DFT results

| Formula | Space group | System | Theory | Result |
|---|---|---|---|---|
| Sn₂AsS | #166 | -3.6% uniaxial strain along [11-20] | HISS | density of states within about 0.2 eV of the Fermi energy 0.367 states/eV per atom; mean Fermi speed 8.212 10⁵ m/s; uniaxial stress (tension positive) -1.976 GPa |
| TaZr2TiN2 | Amm2 | - | MS0 | density of states within about 0.2 eV of the Fermi energy 0.439 states/eV per atom |
| ZnSiAs₂ | #160 | at 3 GPa | r²SCAN | density of states within about 0.2 eV of the Fermi energy 0.098 states/eV per atom |
| AlPt₅P | #123 | - | LDA+SOC | density of states within about 0.2 eV of the Fermi energy 0.157 states/eV per atom |
| Pd₅SiP | #123 | on the lattice of Ni5SiP | r²SCAN | density of states within about 0.2 eV of the Fermi energy 0.306 states/eV per atom |
| HfGe | #225 | - | LDA | density of states within about 0.2 eV of the Fermi energy 0.256 states/eV per atom; mean Fermi speed 4.956 10⁵ m/s |
| FeCoAl₂ | #225 | at 10 GPa | BEEF-vdW | density of states within about 0.2 eV of the Fermi energy 0.841 states/eV per atom; mean Fermi speed 3.110 10⁵ m/s |
| Ir₅Pt | #123 | - | LDA (VWN) | density of states within about 0.2 eV of the Fermi energy 1.026 states/eV per atom |
| Hf₂Zr₂CN₃ | #99 | - | BLYP | density of states within about 0.2 eV of the Fermi energy 0.314 states/eV per atom |
| RhZn₂Ga | #123 | on the lattice of RhCu2Ga | AM05 | density of states within about 0.2 eV of the Fermi energy 0.353 states/eV per atom; mean Fermi speed 8.148 10⁵ m/s |
| Ru₂NiAl₃ | #164 | - | HSE | density of states within about 0.2 eV of the Fermi energy 0.182 states/eV per atom |
| AuPbBi | #216 | - | MS0 | density of states within about 0.2 eV of the Fermi energy 0.373 states/eV per atom; mean Fermi speed 8.296 10⁵ m/s |